Simulation summary

When a statistically disordered mixed crystal of ZnSn₀.₈₇₅Ge₀.₁₂₅As₂ (space group I4̄2d) is calculated with r2SCAN+rVV10, the average tin–arsenic nearest-neighbour (NN) separation is 2.61 Å and the average germanium–arsenic nearest-neighbour (NN) separation is 2.46 Å. We ran r2SCAN meta-GGA on the (110) surface of cubic Pd₃In (space group Pm3̄m) (top layer a half layer of Pd, then PdIn) and found that its specific surface energy is 1.45 J/m2.